DFT results

When CaYRh4 (F-43m) is calculated with PET-OMAD-S (machine-learned potential), the formation energy is -0.57 eV per atom.
When PtYGe (P6_3mc) is calculated with DFT-LDA, the formation energy is -1.13 eV per atom.
We ran MACE-MPA-0 (machine-learned potential) on Sn2Pb2In4Rb3K (I4mm) and found that its formation energy is -0.21 eV per atom.
When Ag2BeI2Br2 (Fmm2) is calculated with r²SCAN, the formation energy is -0.72 eV per atom.